Calculated properties

Ga4AlAs4Sb in R3m | SevenNet-l3i5 (machine-learned potential) | softest optical mode frequency at q = 0 (negative if unstable): 37.62 cm^-1
Zr2PdAl3 in P63/mmc | DFT-PBEsol | formation energy per atom: -0.7 eV/atom
Nb3WMo2 in Cm, (010) surface, 4.8 Å film | DFT-r2SCAN | DOS within ~0.2 eV of EF: 0.901 states/eV per atom
Ti6VRh5(010) in Cmmm, film 6.4 angstroms in thickness | DFT-r2SCAN | surface energy γ: 2.0 J/m²
TaSnSSe3 in P3m1, I substituting for S, 1 in 4 | r2SCAN+D3(BJ) | unit-cell parameter a: 3.690 Å | c-axis length: 12.49 Å | mean dopant-site bond length (CN = 3): 2.984 Å | change in average atomic volume: 4.836 %
V3PtN in C2/m, (100) surface, 8.8 Å film | r2SCAN+SOC | vacuum work function: 4.9 eV
BaNi4Au8 in I4/mmm, neutral B interstitial (B(i)), 26-atom host supercell | DFT-HSE06 | DOS within ~0.4 eV of EF: 0.364 states/eV per atom
Zn6STe5 in Pm, neutral S-on-Te antisite (site 1 of 5), 24-atom cell, from the pure elements | DFT-r2SCAN | formation energy E_f: -0.5 eV